Simulation summary

Within rev-vdW-DF2, MgCp2 adsorbed on bare Pd (111) (coverage 0.95 per nm², reacted: split into MgC5H5 (on Pd) and C5H5 (on Pd), 5 Mg-C bonds opened) is found to have a shortest Mg-Pd bond length between adsorbate and surface of 2.63 Å.